DFT results

DFT (PBEsol) run on hexagonal TiTa2CN2 in P-6m2, on the lattice of TiW2CN2 finished: ρλ figure of merit for basal-plane transport = 8.036 10⁻¹⁶ Ω m², ρ × λ parallel to the c axis = 11.91 10⁻¹⁶ Ω m²
DFT (PBE) run on MoSi2-type TaNi2 finished: ρλ figure of merit for basal-plane transport = 12.56 10⁻¹⁶ Ω m², ρ × λ parallel to the c axis = 15.44 10⁻¹⁶ Ω m²
DFT (PBE) run on tetragonal RuCo2Ni in P4/mmm finished: ρλ figure of merit for basal-plane transport = 6.026 10⁻¹⁶ Ω m², ρ × λ parallel to the c axis = 6.058 10⁻¹⁶ Ω m²
DFT (PBE) run on hexagonal Ir2NiCu in P-6m2, on the lattice of Co2NiCu finished: ρλ figure of merit for basal-plane transport = 5.456 10⁻¹⁶ Ω m², ρ × λ parallel to the c axis = 8.398 10⁻¹⁶ Ω m²
DFT (PBE) run on tetragonal NiIn3 in P4/mmm finished: ρλ figure of merit for basal-plane transport = 9.406 10⁻¹⁶ Ω m², ρ × λ parallel to the c axis = 11.11 10⁻¹⁶ Ω m², ν (Hill average) = 0.403
DFT (PBE) run on tetragonal CaCuSe2 in P4/mmm finished: ρλ figure of merit for basal-plane transport = 13.90 10⁻¹⁶ Ω m², ρ × λ parallel to the c axis = 683.7 10⁻¹⁶ Ω m²
DFT (PBEsol) run on Mo2RuCu in P4mm, on the lattice of Ti2RuCu finished: ρλ figure of merit for basal-plane transport = 9.561 10⁻¹⁶ Ω m², ρ × λ parallel to the c axis = 10.33 10⁻¹⁶ Ω m²
DFT (PBEsol) run on tetragonal titanium disilicide in I4/mmm finished: ρλ figure of merit for basal-plane transport = 6.759 10⁻¹⁶ Ω m², ρ × λ parallel to the c axis = 8.843 10⁻¹⁶ Ω m², energy per atom referenced to the Fddd structure = 197.9 meV/atom
DFT (PBE) run on RuNiCu2 in R3m finished: ρλ figure of merit for basal-plane transport = 6.503 10⁻¹⁶ Ω m², ρ × λ parallel to the c axis = 10.50 10⁻¹⁶ Ω m²
DFT (PBEsol) run on Ta2RuCu in P4mm finished: ρλ figure of merit for basal-plane transport = 13.10 10⁻¹⁶ Ω m², ρ × λ parallel to the c axis = 17.38 10⁻¹⁶ Ω m²
DFT (PBE) run on tetragonal PtAu2 in I4/mmm finished: ρλ figure of merit for basal-plane transport = 8.129 10⁻¹⁶ Ω m², ρ × λ parallel to the c axis = 11.44 10⁻¹⁶ Ω m²
DFT (LDA) run on rhombohedral Ca2O in R-3m, on the lattice of Ca2N finished: ρλ figure of merit for basal-plane transport = 19.51 10⁻¹⁶ Ω m², ρ × λ parallel to the c axis = 58.55 10⁻¹⁶ Ω m²
DFT (PBEsol) run on L10 AuCu in P4/mmm, at 6 GPa finished: ρλ figure of merit for basal-plane transport = 7.486 10⁻¹⁶ Ω m², ρ × λ parallel to the c axis = 8.305 10⁻¹⁶ Ω m²
DFT (PBE) run on NiAs-type platinum monobismuthide in P6_3/mmc finished: ρλ figure of merit for basal-plane transport = 9.162 10⁻¹⁶ Ω m², ρ × λ parallel to the c axis = 12.18 10⁻¹⁶ Ω m²
DFT (PBEsol) run on trigonal VMoCSi in P3m1 finished: ρλ figure of merit for basal-plane transport = 10.83 10⁻¹⁶ Ω m², ρ × λ parallel to the c axis = 13.33 10⁻¹⁶ Ω m²
DFT (PBEsol) run on hexagonal titanium in P6/mmm finished: ρλ figure of merit for basal-plane transport = 13.50 10⁻¹⁶ Ω m², ρ × λ parallel to the c axis = 14.82 10⁻¹⁶ Ω m², ΔE vs. HCP = -14.45 meV/atom
DFT (PBE) run on rhombohedral PtPd in R-3m, on the lattice of CoPd finished: ρλ figure of merit for basal-plane transport = 3.902 10⁻¹⁶ Ω m², ρ × λ parallel to the c axis = 3.769 10⁻¹⁶ Ω m²
DFT (PBE) run on hexagonal hafnium mononitride in P6_3/mmc finished: ρλ figure of merit for basal-plane transport = 27.30 10⁻¹⁶ Ω m², ρ × λ parallel to the c axis = 6.095 10⁻¹⁶ Ω m²
WC run on hcp Cd in P63/mmc, at 2 GPa finished: ρλ figure of merit for basal-plane transport = 12.57 10⁻¹⁶ Ω m², ρ × λ parallel to the c axis = 10.38 10⁻¹⁶ Ω m²
DFT (PBEsol) run on MoW2 in I4/mmm finished: ρλ figure of merit for basal-plane transport = 7.389 10⁻¹⁶ Ω m², ρ × λ parallel to the c axis = 7.242 10⁻¹⁶ Ω m²
DFT (PBEsol) run on α-hafnium, at 4.5 GPa finished: ρλ figure of merit for basal-plane transport = 14.95 10⁻¹⁶ Ω m², ρ × λ parallel to the c axis = 10.79 10⁻¹⁶ Ω m²
DFT (PBEsol) run on MoSi2-type Au2Al finished: ρλ figure of merit for basal-plane transport = 9.846 10⁻¹⁶ Ω m², ρ × λ parallel to the c axis = 14.01 10⁻¹⁶ Ω m²
rev-vdW-DF2 run on FeSe in P4/nmm (remark: doubtful) finished: ρλ figure of merit for basal-plane transport = 11.99 10⁻¹⁶ Ω m², ρ × λ parallel to the c axis = 231.8 10⁻¹⁶ Ω m²
DFT (PBE) run on rhombohedral TaNbC2 in R-3m finished: ρλ figure of merit for basal-plane transport = 7.505 10⁻¹⁶ Ω m², ρ × λ parallel to the c axis = 8.921 10⁻¹⁶ Ω m²